Computed values

With r2SCAN+rVV10, we obtain for C₁₂H₁₄CoN₄O₅Se₂ (P1̄) a formation energy from the elements of -0.23 eV per atom.
Calculations on Ba₂GeOSr (P4/mmm) with r2SCAN+rVV10 yield an EFG Vzz (Ba) of -12.2 ×10²¹ V/m², a Ba-site field-gradient asymmetry parameter of 0.02, an absolute value of the nuclear quadrupole coupling constant of barium of 69.6 MHz, a highest Ba NQR frequency of 34.8 MHz, an EFG Vzz (Sr) of -10.4 ×10²¹ V/m² and a Sr-site field-gradient asymmetry parameter of 0.00.
With r2SCAN+rVV10, we obtain for C₁₄H₁₄Fe₂O₈Se (P1̄) a H–C nearest-neighbor distance of 1.09 Å, a C–O nearest-neighbor distance of 1.14 Å, a C–C nearest-neighbor distance of 1.51 Å, a Fe–C nearest-neighbor distance of 1.74 Å and a C–Se nearest-neighbor distance of 1.97 Å.
Calculations on GaHfZn (C2/m) with r²SCAN yield an unscreened free-electron (Drude) plasma energy of 3.92 eV, an unscreened plasma energy (minimum over polarisation directions) of 2.99 eV, a lowest plasmon energy of 16.06 eV, an αs (opaque sample) of 48 %, a light transmittance τv of a 10 nm layer of 24 % and a spectral width of the hyperbolic regime of 0.00 eV.
With r2SCAN+rVV10, we obtain for CeLa₃Se₈Tl₄ (R3̄m) a me* of 8.90 m_0.
With r2SCAN+rVV10, we obtain for Sr11P10 (I4/mmm) a calculated Eg of 0.00 eV.
Calculations on Ti2MnCo (P4/mmm) with r²SCAN yield a Ti 3d projected DOS at the Fermi level (states/eV per Ti atom) of 0.23, a Mn 3d projected DOS at the Fermi level (states/eV per Mn atom) of 0.28 and a Co 3d projected DOS at the Fermi level (states/eV per Co atom) of 0.13.
Calculations on Cl₈Hg₂MnRb (P1̄) with HSE06 yield a calculated lowest direct bandgap of 2.29 eV and a calculated energy gap including spin-orbit interaction of 2.18 eV.
Calculations on NiPtRu₂ (Pmm2) with r²SCAN yield a N(EF) with SOC of 0.93 per eV per atom and a cohesive energy Ec including the spin-orbit interaction of 5.45 eV per atom.
Calculations on Sc3Rh4Ga (R-3m) with r²SCAN yield a spectral width of the hyperbolic regime of 0.00 eV and a mean ε2 over 800–2500 nm (interband only, no Drude term) of 51.
With r2SCAN+rVV10, we obtain for La₄PSbTe₂ (P2/m) an average volume of lanthanum atoms by Bader partitioning of 24.1 Å3, an average volume of antimony atoms by Bader partitioning of 42.2 Å3, an average volume of phosphorus atoms by Bader partitioning of 34.8 Å3 and an average volume of tellurium atoms by Bader partitioning of 43.2 Å3.
Calculations on MgZr₄ (I4/m) with r²SCAN yield an Im ε_inter at ħω = 3 eV of 16 and an Im ε_inter at ħω = 5 eV of 6.4.
With r2SCAN+rVV10, we obtain for AsBiSb₂ (R3m) a mean ε2 over 800–2500 nm (interband only, no Drude term) of 20.
Calculations on LaMg3Rh (P21/m) with r²SCAN (remark: metallic, and in good metals electrons carry most of the heat) yield a K/μ of 2.47, a longitudinal sound velocity of 4.09 km s⁻¹, a shear wave velocity of 2.10 km s⁻¹, an average speed of sound of 2.35 km s⁻¹, a θD of 245 K and a minimum phonon thermal conductivity of 0.56 W/(m·K).
Calculations on CsCl-type thorium monoarsenide with r²SCAN yield a N(EF) with SOC of 0.52 per eV per atom.
Calculations on K3Na2TlBr6 (C2/m) with HSE06 yield a calculated Eg of 4.58 eV.